Calculations on a Zn atom (bonded to 4 O; 3.89 Å from the defect) at an O vacancy (charge 0; the missing O was bonded to 2 In, 1 Ga and 1 Zn; nearest metals In at 1.6 Å, In at 2.0 Å, Zn at 2.5 Å, Ga at 2.8 Å and Zn at 3.6 Å) in amorphous In-Ga-Zn oxide (In:Ga:Zn = 5:1:3) with LAK on r2SCAN geometries (remark: such values missed their lab check; a learned potential made the glass) yield a C_Q (e²qQ/h) of ⁶⁷Zn of 16.6 MHz.

With r2SCAN-D4//ωB97X-D3(BJ), we obtain for gaseous TiF2(NH2) (name: amidodifluorotitanium) (remark: not checked against measurements) a vertical IE of 8.09 eV, an adiabatic IE of 7.88 eV and a vertical electron affinity of 0.26 eV.

With rev-vdW-DF2 with HSE06 band edges, we obtain for carbon incorporated on the aluminum sublattice in Al2MgO4 spinel [Fd-3m] (with the pure elements as reservoirs) (remark: not checked against measurements) a formation energy for EF in the middle of the band gap of 9.22 eV and a stable charge state q at midgap EF of 1 e.

With PBEsol, we obtain for N lattice sites left vacant at random in TaN [P-6m2] (2.9 per 100 lattice sites, or 6% of the N sites) an RMS atomic displacement from lattice sites of 0.01 Å and a largest principal strain against the perfect crystal at equal volume (in any cell, uncertain by up to 2 points) of 0.1 %.

With transition-state theory on HSE06-D3(BJ)//r2SCAN+rVV10, we obtain for the reaction Ru(chd)(CO)3 → Ru(chd)(CO)2* + CO (Ru(chd)(CO)3 = tricarbonyl(1,3-cyclohexadiene)ruthenium) at a full inhibitor layer of acetic acid (bound by AcOH + NH2* → C2H3O2* + NH3; 4.3 per nm²), less one molecule per cell, on a-Si3N4 with 4.3 NH2/nm² and 4.3 NH/nm² (1.16 nm² cell, gas at 10 Pa) (remark: not checked against measurements; an unconfirmed saddle; its edge-sharing tetrahedra may be unusually reactive; one patch of a glass that a learned potential made; the slab has a lower form; with estimated vibrations) an Arrhenius activation energy of the reaction from the adsorbed state at 250 °C of 1.67 eV, a decadic logarithm of the rate coefficient in s⁻¹ for reaction out of the adsorbed state at 250 °C of -2.3, a base-10 logarithm of the reverse rate coefficient in s⁻¹ at 250 °C of 7.6 and a log10 γ (γ = reaction probability per collision) at 250 °C of -14.2.

Calculations on the (310) surface of CoSi [P213] (outer planes as cut: Si/Co/Si/Co at depths of 0.0/0.1/0.4/0.6 Å) with RPBE//rev-vdW-DF2 (remark: not checked against measurements) yield an E_surf of 2.2 J/m^2.

With rev-vdW-DF2, we obtain for Cr on Mo's site beside a vacancy of S in free-standing monolayer 2H-MoS2 a most stable charge state for EF at midgap of 0.00 e.

With RPBE//r2SCAN+rVV10, we obtain for the reaction OH(surface) + HCl(g) → Cl(surface) + H2O(g) on hydroxylated anatase TiO2(001) [4.7 terminal OH nm⁻², 0.8 OH nm⁻² → Cl] (1.28 nm² cell) (remark: not checked against measurements; a rebuilt layer, which a real surface needn't reach) an integral reaction energy at this coverage, averaged from zero coverage of -0.15 eV.

Calculations on polar orthorhombic (Pca21) ZrO2 with Mo on 12.5% of the cation sites and compensating vacancies on 6.25% of the cation sites (stress-free, one quasi-random Zr26Mo4O64 cell, uniform polarization reversal with oxygen crossing the cation planes, through Pbcm) with PBEsol (remark: not checked against measurements) yield a ferroelectric switching barrier of 134.2 meV per formula unit, a total energy change on polarization reversal with the dopant configuration frozen of -5.4 meV per formula unit and a spontaneous polarisation along c, taken as half the switched charge of 82.8 μC cm⁻².

Calculations on a pair of neutral Ar and La atoms in vacuum (lowest electronic state found, relative to the separate atoms) with scalar-relativistic Hartree-Fock (remark: not checked against measurements) yield a V(r = 1.2 Å) of 92.04 eV, a V(r = 1.3 Å) of 65.49 eV, a V(r = 1.4 Å) of 47.09 eV, a V(r = 1.5 Å) of 34.21 eV, a V(r = 1.6 Å) of 24.96 eV and a V(r = 1.8 Å) of 13.42 eV.

With HSE06-D3(BJ)//r2SCAN+rVV10, we obtain for tris(acetylacetonato)iridium adsorbed on a full inhibitor layer of (dimethylamino)trimethylsilane (bound by SiMe3(NMe2) + H* → SiC3H9* + C2H7N; 2.8 per nm²), less one molecule per cell, on a-SiO2 with a surface OH coverage of 4.1 per nm² (1.45 nm² cell) (remark: not checked against measurements; one patch of a glass that a learned potential made; the slab has a lower form) a molecular ΔE_ads (negative for binding) of -0.90 eV.

Calculations on the gas-phase dissociative ionization e⁻ + SiF3(NEt2) → SiF3⁺ + NEt2 + 2 e⁻ with B2GP-PLYP-D3(BJ)//ωB97X-D3(BJ) (remark: not checked against measurements) yield a 0 K thermochemical limit for the reaction of 13.60 eV.

With PBEsol on r2SCAN geometries, we obtain for an additional Al atom in F-doped silica glass (SiOF) with 7% F (mean over cells' lowest sites) (remark: not checked against measurements; the glass is a bond-switching model) an E(+3/+1) - E_VBM of 1.47 eV and an E(+1/0) - E_VBM of 3.89 eV.

Calculations on the gas-phase reaction Zr(NMe2)4 + H2S → Zr(NMe2)3(SH) + HNMe2 with PBE0-D3(BJ) (remark: not checked against measurements) yield a ΔH_298K for the reaction of -49.5 kJ/mol and a reaction entropy at 298 K and 1 bar of 23 J/(mol K).

With PBEsol, we obtain for ruthenium-electrode stack, Ru(0001)/a-HfO2/Ru(0001), with one oxygen vacancy (2.3 Å from the electrode's outer plane at interface 2, at a site bonded to 3 Hf + 1 Ru, 10.5×10¹³ per cm²) (remark: one site in one model; the defect moves or rebonds away from this site; includes another atom's leaving its site) a defect-to-electrode electron transfer (Bader charge analysis) of 0.82.

Calculations on the gas-phase reaction BH2(OtBu) → BH2 + OtBu with ωB97M-V//PBE0-D3(BJ) (remark: not checked against measurements) yield a bond dissociation enthalpy, ΔH_298 of 591.6 kJ/mol, a ΔG (298 K, 1 bar) of 541 kJ/mol, a ΔG (500 K, 1 bar) of 506 kJ/mol and a ΔG (700 K, 1 bar) of 471 kJ/mol.